Calculations on formation of cyclo[CCCHCHCHCH]* and H* from cyclo[CCHCHCHCHCH]* on the Ti$_5$Si$_3$(0001) facet with Si/Ti termination with RPBE//rev-vdW-DF2 (remark: the program warned about an electronic state) yield an activation energy (E$_a$) relative to the adsorbed reactant state of 0.70 eV.